Within r2SCAN, orthorhombic MnFeNi₂B₃ in Pnma is found to have a largest atomic magnetic moment of 2.41 μ_B, a volume magnetization μ_0M of 0.89 T, a magnitude of the spin polarization at the Fermi level of 42 % and an energy gain of the FM state over the most stable alternative spin configuration of 6.8 meV per magnetic atom. tetragonal NiPtO₄ in I4₁md was studied in r²SCAN+U, where its largest atomic magnetic moment equals 1.33 μ_B, its volume magnetization μ_0M equals 0.44 T, its magnitude of the spin polarization at the Fermi level equals 8 % and its energy gain of the FM state over the most stable alternative spin configuration equals 38 meV per magnetic atom. Within r2SCAN, cubic HfTiTaMo in F4̄3m (remark: the magnetic order is undecided) is found to have a largest atomic magnetic moment of 0.41 μ_B, a volume magnetization μ_0M of 0.16 T, a magnitude of the spin polarization at the Fermi level of 11 % and an energy gain of the FM state over the most stable alternative spin configuration of 0.0 meV per magnetic atom. hexagonal Mg₄NiO₅ in P6₃/mmc was studied in r²SCAN+U (remark: the magnetic order is undecided), where its largest atomic magnetic moment equals 1.69 μ_B, its volume magnetization μ_0M equals 0.25 T and its energy gain of the FM state over the most stable alternative spin configuration equals 0.0 meV per magnetic atom.